DFT results

According to r2SCAN, the Ta2W3Si10(40-3) surface (#12) has a surface energy of 2.38 J/m2.

At the r2SCAN level, the TiBeGe(10-12) surface (#194) shows a surface energy of 1.64 J/m2.

According to r2SCAN, the tetrapalladium sulfide(110) surface (#114) has a surface energy of 1.15 J/m2.

According to r2SCAN+rVV10, the tetrafluorogermane(001) surface (#139) has a surface energy of 0.19 J/m2.

According to PBEsol, the nickel sulphide(100) surface (#198) (non-spin-polarized) has a surface energy of 0.52 J/m2.

At the r2SCAN+rVV10 level, the Pd3Se4(001) surface (#12) shows a surface energy of 0.61 J/m2.

According to r2SCAN, the Fe5CoB2(111) surface (#38) has a surface energy of 2.55 J/m2.

According to r2SCAN+U+rVV10, the (210) facet of Cu(CO)(PF6) (#198) has a surface energy of 0.10 J/m2.

According to r2SCAN, the Hf4CN3(100) surface (#221) has a surface energy of 1.69 J/m2.

According to r2SCAN+rVV10, the Sn4S5(110) surface (#87) has a surface energy of 0.23 J/m2.

According to r2SCAN+rVV10, the (111) surface of Cs2RbBiTe3 (Pnma) has a surface energy of 0.21 J/m2.

According to r2SCAN+rVV10, the K2NaMoO3F3(01-12) surface (#146) has a surface energy of 0.62 J/m2.

At the r2SCAN level, the (210) surface of Nb3O7F (Pmmn) (remark: may be polar) shows a surface energy of 0.84 J/m2.

At the r2SCAN+rVV10 level, the (100) surface of TlCu3In6SiTe13 (P1) (remark: may be polar) shows a surface energy of 0.46 J/m2.

According to PBEsol, the (210) surface of Rh2Te (Pnma) (remark: perhaps lowered by a distortion) has a surface energy of 1.00 J/m2.

According to r2SCAN, the (110) surface of Ca2HfO4 (Pbam) has a surface energy of 1.29 J/m2.

At the r2SCAN level, the Zn4CoS5(211) surface (#82) (remark: may be polar) shows a surface energy of 0.83 J/m2.

At the r2SCAN level, the In2AsSe(100) surface (#123) shows a surface energy of 0.45 J/m2.

According to r2SCAN+U, the nickel(II) metavanadate(20-1) surface (#12) has a surface energy of 0.85 J/m2.

According to PBEsol, the AlHf6N4(01-15) surface (#166) has a surface energy of 2.15 J/m2.

At the r2SCAN level, the Ca3Ni8ScO16(10-1) surface (#6) shows a surface energy of 1.35 J/m2.

According to r2SCAN+rVV10, the GeSiB5(31-1) surface (#8) (remark: may be polar) has a surface energy of 2.40 J/m2.

According to r2SCAN, the thulium orthoborate(11-28) surface (#190) has a surface energy of 1.09 J/m2.

According to r2SCAN+rVV10, the (0001) surface of Y2NbC2 (P-3m1) has a surface energy of 1.11 J/m2.